G0W0@ωB97X-D3(BJ)//ωB97X-D3(BJ) gives gaseous AlCl2 (name: aluminium dichloride) (remark: not checked against measurements) a binding energy of the occupied level numbered 7 from the HOMO, degenerate sets counted once of 15.0 eV, a binding energy of the occupied level numbered 8 from the HOMO, degenerate sets counted once of 15.4 eV and a binding energy of the occupied level numbered 9 from the HOMO, degenerate sets counted once of 25.2 eV. r²SCAN gives an O atom (neighbours Zn at 2.04 Å (which has 4 O), Zn at 2.10 Å (4 O), In at 2.15 Å (5 O), In at 2.16 Å (5 O); 3.14 Å from the defect) at an O vacancy with one H 2.0 Å away (charge 0; as H on metal; the missing O was bonded to 2 In and 2 Zn; the metals nearest to the vacant site are In at 2.1 Å, In at 2.2 Å, Zn at 2.2 Å, Zn at 2.4 Å and Zn at 3.4 Å) in amorphous In-Ga-Zn oxide (In:Ga:Zn = 2:1:1) (remark: a learned potential made the glass; it may ionize in a larger cell; this form is never the stable one in HSE06) an atomic s spin population ρs in the PAW sphere of 0.007 electrons and a p-orbital spin population in the atom's PAW sphere of 0.039 electrons. HSE06 on r2SCAN geometries predicts that an O atom (bonded to 3 Zn at 1.87 to 1.91 Å) in amorphous indium-zinc oxide (1:3 In:Zn) (quenched structure 7, no defects) (remark: such values missed their lab check; a learned potential made the glass) has a ¹⁷O C_Q of 4.53 MHz. r2SCAN+rVV10 predicts that the reaction Hf-O + HCl → Hf-Cl + H-O of one molecule with one Hf-O bond in amorphous Hf2Si2O5N2 (at one 2.04 Å bond picked for a low transition state, with the attacked Hf bonded to 2 N and 3 O, and the leaving O to 3 Hf at angles of 100° and 143° to the bond) (remark: a learned potential made the glass; the molecule splits at another bond first; the attacked bond doesn't fully break) has a ZPE correction to ΔE_rxn (relative to the separated gas molecule and glass) of 0.15 eV. DD-r2SCAN predicts that a nickel dopant on a lanthanum site in A-lanthana (net spin moment: 5 μB for charge +2, 4 μB for charge +1) (remark: the same atoms are lower as another defect; the spin is unsure) has a ΔQ in the one-dimensional configuration coordinate diagram (+2/+1) of 5.36 amu^½ Å and a peak atomic displacement for the +2/+1 charge-state pair of 0.63 Å. LAK on r2SCAN geometries gives an H atom (neighbours Zn at 1.62 Å (which has 3 O), Ga at 1.84 Å (3 O); nearest O at 2.48 and 2.67 Å) at an O vacancy holding one H (charge -1; as H on metal; the missing O was bonded to 2 Ga and 1 Zn; nearest metals Ga at 1.5 Å, Ga at 1.7 Å, Zn at 2.3 Å, Ga at 3.2 Å and Ga at 3.3 Å) in amorphous In-Ga-Zn-O (In:Ga:Zn = 1:3:2) (remark: such values missed their lab check, which had only other elements; a learned potential made the glass; metals trap two of the electrons, and in HSE06 such forms are almost never as stable as charge +1) a C_Q(²H) of 0.072 MHz and an EFG asymmetry parameter η of 0.21. r2SCAN+rVV10 predicts that the etch step (*N)2(*NH)SiBr + H2O(g) → (*N)2(*NH)Si(OH) + HBr(g) (H2O replacing Br) on β-Si3N4(0001) with 6.0 NH2 and 6.0 NH per nm² (1.50 nm² cell) has a length of the newly formed Si–O bond in the product of 1.66 Å. PBE0-D3(BJ)/SMD//B3LYP-D4 predicts that the aqueous cleavage of the Si-Si bond of SiF3-Si(SiH3)3 (a cluster model of silicon) by OH⁻ (3 further explicit waters, etchant at 1 mol/L, associative path) (remark: this method missed its lab check; the change with temperature is unreliable) has a per-bond log10 TST rate (rate in s⁻¹) for 1 M etchant at T = 80 °C of 5.6. harmonic transition-state theory on r2SCAN+rVV10//rev-vdW-DF2 gives Cl elimination from adsorbed SiCl4 to adsorbed SiCl3 on Si-terminated PtSi(011) (lattice axes b < a < c) carrying 5.1 F/nm² (1.58 nm² surface supercell) (remark: the same calculation in rev-vdW-DF2 missed its lab check on clean surfaces' barriers; the surface itself rearranges; the layer rearranges into a higher form than its reference, and a lower one may exist; may be too fast, as any rise to the separated fragments isn't counted) a log10 of the rate constant of the forward reaction in s⁻¹ at 200 °C of -10.3, a log10 of the rate constant of the forward reaction in s⁻¹ at 300 °C of -6.3, a log10 of the rate constant of the forward reaction in s⁻¹ at 400 °C of -3.6 and a log10 of the probability of reaction per impinging gas molecule at 300 °C, provided the layer does not block it of -18.6. r²SCAN gives interstitial Ti in Ta4N3 in I4/mmm (vacancy-ordered rock-salt structure) a q_Bader(Ti) of 0.83 e, a Ti magnetic moment of 0 μ_B, a relaxation volume of 16.5 Å^3, a minimum Ti-N distance of 2.19 Å and a minimum Ti-Ta distance of 2.31 Å. rev-vdW-DF2 gives the reaction Ti(C6H6)2* → Ti(C6H6)* + C6H6* on Si-terminated C54-TiSi2(111) precovered with 8.8 Si per nm² (1.82 nm² surface supercell) (remark: the search may have missed a lower arrangement of the layer; DFT didn't follow the whole path) a Ti-C bond length in the transition state (breaking bond) of 3.63 Å, an absolute value of the transition-state imaginary frequency, frozen slab of 80 cm⁻¹, a Bader charge on the adsorbate in the transition state (net) of 0.92 e and a ZPE difference between transition state and initial state of -0.06 eV. r²SCAN predicts that Cr at the coincidence interface of Mo(110) with Si-terminated 3C-SiC(111) (one solute atom per 0.84 nm², matched at 6:5 surface cells, rotated by 19.5°, SiC strained by 2.3% and 0.2%) (remark: not checked against measurements; an idealized interface, with no sites tried inside the SiC) has a solute binding energy at the most stable site relative to a substitutional site in bulk Mo, negative if bound of -0.32 eV. optB88-vdW//rev-vdW-DF2 predicts that the CuAl2(001) surface reaction AlCl3* → AlCl2* + Cl* (θ phase, Al-terminated slab, 6.8 at./nm² of preadsorbed I) (1.46 nm² surface supercell) (remark: the same calculation in rev-vdW-DF2 missed its lab check on clean surfaces' barriers; the surface itself rearranges; the saddle has no imaginary mode on a rigid slab; the layer rearranges into a higher form than its reference, and a lower one may exist) has an ETS − EIS, with the adsorbed reactant as initial state of 1.04 eV. HISS predicts that a vacancy–phosphorus defect pair (V_{Ge}–P_{Ge}) in zinc-blende Si0.5Ge0.5 (chemically ordered alloy, total spin moment of 1 μ_B in the 0 charge state and 0 μ_B in the -1 charge state) (remark: the same atoms are lower as another defect; it has rearranged away from the named sites; this method missed its lab check) has an ε(0/-) − Ev of 0.82 eV and an Ec − ε(0/-) of 0.53 eV. transition-state theory on RPBE//r2SCAN+rVV10 predicts that the reaction C2H5* + H* → C2H6(g) (recombinative desorption) at two neighbouring top atoms (N-C2H5 and N-H) on InN(000-1) with co-adsorbed H on surrounding sites (θ_H = 0.75 ML, cell area 1.30 nm²) (remark: r2SCAN+rVV10 missed its lab check on barriers; a spin crossing wasn't calculated; its electronic state is in doubt) has a log10 of the rate constant in s⁻¹ at 400 °C of -9.2, a log10 of the rate constant in s⁻¹ at 550 °C of -4.7 and a log10 of the rate constant in s⁻¹ at 700 °C of -1.5. HSE06 on r2SCAN geometries gives an O atom (bonded to 4 Zn; 2.49 Å from the defect) at an O vacancy holding one H (charge +1; as H on metal; the missing O was bonded to 1 Ga and 2 Zn; nearest metals Zn at 1.7 Å, Zn at 1.8 Å, Ga at 2.9 Å, Zn at 3.0 Å and Zn at 3.5 Å) in amorphous gallium-zinc oxide (1:5 Ga:Zn) (remark: such values missed their lab check; a learned potential made the glass) a ¹⁷O C_Q of 4.08 MHz. r2SCAN+rVV10+SOC gives an adatom of Cl on the Se face on free-standing monolayer MoSSe (Janus 2H) (remark: such values missed their lab check) an ε(+/0) − Ev of -0.20 eV, an Ec − ε(+/0) of 1.79 eV, an ε(+1/0) − E_vac of -6.01 eV, an ε(0/-) − Ev of 0.63 eV, an Ec − ε(0/-) of 0.97 eV and an ε(0/-1) − E_vac of -5.19 eV. PBEsol + Landauer transport predicts that the fcc Rh Σ9 (114)[1-10] symmetrical tilt grain boundary containing Sn (substituted for Rh, areal solute concentration 3.26 atoms/nm²) (remark: the same calculation in r2SCAN missed its lab check on pure metals' clean boundaries; may not be converged) has a ΔRA relative to the clean boundary of 0.183 fΩ m², a specific resistance of 0.602 fΩ m², a ⟨R⟩, average electron reflection probability of 58.7 % and a G/A (Landauer) of 0.9743 ×10¹⁵ S/m². HSE predicts that P on Si's site next to S on O's site in α-quartz SiO2 in P3221 (charge 0, spin 1/2, about C1 symmetry, nucleus: S with 1 Si at 2.06 Å and 1 P at 2.23 Å, part of the defect, 2.23 Å from the atom with the most spin) (remark: this charge is never the stable one; the isotropic part lacks core polarization) has a smallest-magnitude principal component of A(³³S) of -4.57 MHz, a ³³S A-tensor eigenvalue with the middle absolute value of -4.77 MHz and a largest-magnitude principal value of the ³³S hyperfine tensor of 113 MHz. LDA on r2SCAN+rVV10 geometries predicts that a free-standing (111) slab of nonpolar orthorhombic (Pbcn) Hf0.5Zr0.5O2 with 5 cation layers (indices defined for lattice constants 4.9, 5.7, 5.2 Å, hafnium and zirconium occupying alternate planes, double-sided adsorption with 1 HF per side in a 48 Å² cell) (remark: not checked against measurements) has an E_rel of the parent crystal (reference: bulk monoclinic P21/c) of 194.4 meV per cation. r2SCAN+rVV10 gives polar orthorhombic (Pca21) HfO2 with N on 3.12% of the anion sites and compensating vacancies on 1.56% of the O sites ((111) film at -2% biaxial strain, Hf32O61N2 cell, uniform polarization reversal with the polar and spacer layers swapping roles) (remark: not checked against measurements) a polarization switching barrier of 75.3 meV per formula unit, an energy difference between the reversed and initial states at fixed dopant positions of 39.0 meV per formula unit, a spontaneous polarisation along c, taken as half the switched charge of 55.3 μC/cm2 and an out-of-plane spontaneous polarization of 33.0 μC/cm2. RPBE on rescaled r2SCAN geometries gives an unsupported nanowire of diameter 2.05 nm with its axis along [100], made of tantalum phosphide in I4_1md, #109 (70-atom Ta35P35 repeat unit, axial transport at 300 K) (remark: not checked against measurements; partly reconstructed from the ideal cut; the k-mesh may miscount a channel) a G_ball of 8.26 G₀, a ballistic conductance normalised to cross-sectional area of 0.190 ×10¹⁵ S/m², a ballistic G/A as a fraction of the bulk value of 3.77, a conductivity ratio σ/σ_bulk assuming equal, constant relaxation times of 1.12 and a fraction of the ballistic conductance carried by the more conductive spin channel of 56 %. transition-state theory with Eckart tunneling on PBE0-D3(BJ)//ωB97X-D3(BJ) gives the W(CH2)(CH3)5 + NH3 abstraction channel of the gas-phase W(CH3)6 + NH2 reaction (remark: not checked against measurements) a log10 k_HPL at 100 °C (k in cm³/molecule/s) of -13.6, a log10 k_HPL at 200 °C (k in cm³/molecule/s) of -13.5, a log10 k_HPL at 300 °C (k in cm³/molecule/s) of -13.4 and a log10 k_HPL at 400 °C (k in cm³/molecule/s) of -13.3. HSE gives Pd on In's site in zinc-blende InP in F-43m (net spin 3 μB at charge 0 and 2 μB at charge -1) (remark: the spin is unsure) an ε(0/-) − Ev of 0.68 eV and an Ec − ε(0/-) of 0.67 eV.